Computed values

According to r2SCANh, Sr7CaTa16O48 (Cm) has a net spin moment of 0.00 μB/atom.

According to HSE06, sinoite (Si2ON2) has a calculated smallest direct band-gap energy E_g,dir of 6.61 eV.

At the r2SCAN level, KCo2Se3 (No. 11) shows a theoretical density of 4.95 g cm⁻³, an energy relative to competing phases of 49 meV/atom and a cohesive energy of the solid of 3.56 eV/atom.

At the HSE06 level, Rb2Cu2ZrTe4 (No. 21) shows a calculated smallest direct band-gap energy E_g,dir of 2.08 eV and a calculated electronic band gap E_g with SOC included of 1.81 eV.